Calculated properties

| Compound | Space group | System | lab value | Functional | Remark | Formation energy per atom [eV/atom] |
|---|---|---|---|---|---|---|
| Hf₂NiCu₃AlGa | #156 | 1 + 1 superlattice | - | OFR2 | doubtful: it includes the strain energy of another functional's geometry | -0.41 |
| Mn2CoNiSi2 | Pmc21 | 1 + 1 superlattice | - | PET-OMat-S (machine-learned potential) | - | -0.48 |
| Zr₂FeZn | #123 | - | - | AM05 | - | -0.24 |
| LaWFe | Imma | - | - | r2SCAN meta-GGA | - | 0.59 |
| FeRuAl₂ | #123 | - | - | HSE06 hybrid DFT | doubtful | -0.52 |
| ordered Cs₀.₅K₀.₅GaPb | #99 | - | - | DFT (PBEsol) | - | -0.14 |
| NbMoAs₂ | #7 | 2 + 2 superlattice | - | mBEEF | doubtful: it includes the strain energy of another functional's geometry | -0.48 |
| HfI₂Cl | #40 | - | - | r²SCAN+D3(BJ) | - | -1.51 |
| Li₂SiTe₃ | #44 | - | - | DFT (PBEsol) | - | -0.47 |
| CrRuFeGa | #216 | - | - | N12 | - | -0.17 |
| Ge₂BiAsSe₂ | #11 | 2 + 2 superlattice | - | TM | doubtful: it includes the strain energy of another functional's geometry | -0.09 |
| orthorhombic Cu₂GeSe₃ | - | - | formation enthalpy -173.9 kJ/mol (298 K, EMF) | TM | doubtful: it includes the strain energy of another functional's geometry | -0.15 |
| ordered Ta₀.₅Nb₀.₅B₂ | #191 | 2 + 2 superlattice | - | DFT (PBEsol) | - | -0.76 |
| MnCo3 | P4/mmm | - | - | DFT-LDA | doubtful: it includes the strain energy of another functional's geometry | 0.18 |
| MnIr₃ | #194 | - | - | MS2 | not the ground state; doubtful: it includes the strain energy of another functional's geometry | -0.12 |
| PbTiS₃ | #221 | - | - | r2SCAN meta-GGA | - | -0.96 |
| ordered Cs₀.₅Rb₀.₅HTe | #11 | 2 + 2 superlattice | - | r²SCAN+D3(BJ)-ATM | - | -0.66 |
| CaLaCu₂Si₂Ge₂ | #8 | 2 + 2 superlattice | - | HSE06 hybrid DFT | - | -0.52 |
| Ni₂CuAuSn₈ | #123 | 1 + 1 superlattice | - | DFT-LDA | doubtful: it includes the strain energy of another functional's geometry | -0.14 |
| Ag5Sn | Cmmm | - | - | rMS-RPBEl | doubtful: it includes the strain energy of another functional's geometry | -0.03 |
| ordered AlSb₀.₅As₀.₅ | #113 | 2 + 2 superlattice | - | DFT (PBEsol) | - | -0.19 |
| NiAuSn₄ | #123 | - | - | MACE-MPA-0 (machine-learned potential) | - | -0.14 |
| delta-AuSn | P63/mmc | - | formation enthalpy -30.5 kJ/mol (hexagonal, 298 K) | r²SCAN+D3(BJ)-ATM | - | -0.14 |
| AgAlGaS₃Br | #8 | 1 + 1 superlattice | - | MS2 | doubtful: it includes the strain energy of another functional's geometry | -0.81 |